Task: estimate the hybrid DFT (HSE06) result for Ag3 Fe1 O4 in I-42m, no. 121.
Answer: maximum absolute site-projected moment within Fe spheres 3.48 μ_B, maximum absolute site-projected moment within Ag spheres 0.28 μ_B and maximum absolute site-projected moment within O spheres 0.10 μ_B

Task: estimate the hybrid DFT (HSE06) result for Br5 Hg1 Mn1 in P-1, no. 2.
Answer: maximum absolute site-projected moment within Mn spheres 4.01 μ_B